Simulation summary

crystal  symmetry  case  functional  remark  result
Ge$_2$S$_2$SeTe  Pm  +0.5% biaxial strain in the (100) plane  r²SCAN+D3(BJ)  -  mean density of states in a window of roughly ±0.2 eV centred on E$_F$ 0.247 states/eV per atom; energy difference ΔE with respect to the unstrained lattice 0.518 meV/atom; half-trace of the in-plane stress tensor (compression negative) 0.763 GPa
K$_2$H$_4$CoTe$_2$O$_{10}$  P-1  -  DFT (PBEsol)  doubtful  lattice parameter a 6.111 angstrom; length of lattice vector b 6.450 angstrom; unit-cell edge length c 6.930 angstrom; average nearest-neighbor distance at the 4-coordinate Te site 1.895 angstrom
GeBi$_2$Sb$_2$Se$_7$  P-3m1  -  r²SCAN+rVV10  -  m$_e$* 0.17 m_0
Fe$_5$Si  P-62m  -  PBEsol+SOC  -  mean density of states in a window of roughly ±0.2 eV centred on E$_F$ 1.147 states/eV per atom; largest single-site spin moment (m$_{max}$) 0.957 μB; largest absolute orbital contribution to an atom's magnetic moment 0.028 μB
ZrPd$_2$O$_6$  P-31m  -  DFT-LDA  -  B$_0$ 230 GPa
In$_4$B$_2$N$_3$As$_3$  P3m1  -  HSE06 hybrid DFT  doubtful: it includes the strain energy of another functional's geometry  formation energy 0.38 eV per atom
K$_2$Ca$_2$SbBi  P4mm  -  DFT (PBEsol)  -  B$_0$ 19 GPa
TiPtGe  P-43m  -  r2SCAN meta-GGA  -  mean density of states in a window of roughly ±0.4 eV centred on E$_F$ 0.502 states/eV per atom; energy relative to the ordered F-43m structure 333.4 meV/atom
Fe$_5$Al$_3$  Im-3m  +1% biaxial strain in the (001) plane  HSEsol  -  total magnetic moment per atom 1.61 μB/atom
Sn$_3$S$_4$Se$_2$  -  2D form, +0.75% biaxial strain in its plane  PBEsol+D3  -  ionization energy 6.22 eV
La$_2$Sb$_2$O$_4$I$_3$Br  I4mm  -  r²SCAN+D3(BJ)  -  m$_e$* 0.27 m_0
Zr$_2$HfCu$_3$  P4/mmm  -  r2SCAN meta-GGA  -  average volume per atom 17.1 Å³ per atom
Ca$_2$Ni$_3$  P-3m1  -  DFT (PBEsol)  -  lowest optical phonon frequency at Γ (imaginary shown as negative) 84.06 1/cm
Mn$_2$Fe$_2$Co$_3$  Cm  -  HSE06 hybrid DFT  -  calculated electronic band gap 0.00 eV
Mg2In2O3Te2  P-3m1  -  r2SCAN meta-GGA  doubtful  mean density of states in a window of roughly ±0.2 eV centred on E$_F$ 0.252 states/eV per atom
Cs$_2$ReF$_6$  P-3m1  -0.75% biaxial strain in the (0001) plane  r2SCAN meta-GGA  -  lattice strain perpendicular to the (0001) planes 0.902 %
InB$_3$P$_3$As  Cm  -0.5% biaxial strain in the (001) plane  r2SCAN meta-GGA  -  average volume per atom 15.3 Å³ per atom
Gd$_2$Pd$_6$In  P-3m1  -1.5% uniaxial strain along [0001]  DFT (PBEsol)  -  total magnetic moment per atom 1.57 μB/atom
Ag$_2$BiGaS$_4$  I-42m  -  WC  -  m$_e$* 0.62 m_0
Sc$_4$AlSeS$_2$  P2/m  -  DFT (PBEsol)  -  mean density of states in a window of roughly ±0.2 eV centred on E$_F$ 0.444 states/eV per atom; G$_{VRH}$ 47.22 GPa; modulus of elasticity (Hill average) 120.4 GPa; Poisson's ratio from the Hill-averaged bulk and shear moduli 0.275; polycrystalline longitudinal elastic wave velocity v$_l$ 6.256 km s⁻¹; speed of sound (shear waves, polycrystal) 3.486 km s⁻¹
GeClI  Pnma  -  GLLB-SC  doubtful  hole eff. mass (directional harmonic avg.) 0.909 m_0
SrCa$_2$Ni$_9$  R-3m  -  WC  -  total magnetic moment per atom 0.19 μB/atom
NbMoWPt$_2$Si$_6$  P1  P1 order with 100% unlike pairs  DFT (PBEsol)  doubtful: the average over energy may be far from the value at the Fermi level itself, and can even change the other way  mean density of states in a window of roughly ±0.4 eV centred on E$_F$ 0.473 states/eV per atom
Ni4SiGe3  Pm  +3% biaxial strain in the (010) plane, other dimensions held  r2SCAN meta-GGA  -  average nearest-neighbour interatomic distance 2.348 angstrom; minimum distance from Si to its nearest neighbors 2.288 angstrom; maximum first-shell bond length around silicon 2.471 angstrom